Calculated properties

DD-PBE0 on HSE06 geometries gives S on N's site next to a vacancy of N in BN [F-43m] (charge +1, spin 1/2, about Cs symmetry, nucleus: B with 3 N at 1.50 to 1.55 Å, with the most spin, mean of 2 alike) (remark: a lower, rearranged state exists) an isotropic component of the boron-11 hyperfine interaction of 97.9 MHz, an A_dip(¹¹B) (A∥ = A_iso + 2A_dip) of 16.9 MHz, a ¹¹B nuclear quadrupole coupling eQV_zz/h of 1.76 MHz and an atomic spin population (Voronoi partitioning) of 0.248 electrons.
hybrid DFT (HSE06) gives a pair made of B on the C site and Ge on the Si site in 4H-SiC (4H polytype, charge 0, spin 1/2, on the hexagonal site of Si and the quasi-cubic site of C, about C1 symmetry, nucleus: B with 3 Si at 1.91 to 1.98 Å and 1 Ge at 2.01 Å, part of the defect and with the most spin) (remark: in a test radical the isotropic part was over 25% off the all-electron value) an isotropic component of the boron-11 hyperfine interaction of 9.62 MHz and an A_dip(¹¹B) (A∥ = A_iso + 2A_dip) of 22.0 MHz.
PBEsol on HSE06 geometries gives a pair made of B on the Si site and N on the O site in HfSiO4 [I41/amd] (charge -1, spin 1/2, about Cs symmetry, nucleus: B with 3 O at 1.50 to 1.51 Å and 1 N at 1.55 Å, part of the defect, 1.55 Å from the atom with the most spin) an isotropic component of the boron-11 hyperfine interaction of -19.1 MHz, an A_dip(¹¹B) (A∥ = A_iso + 2A_dip) of 2.78 MHz, a ¹¹B nuclear quadrupole coupling eQV_zz/h of -0.63 MHz and an atomic spin population (Voronoi partitioning) of 0.001 electrons.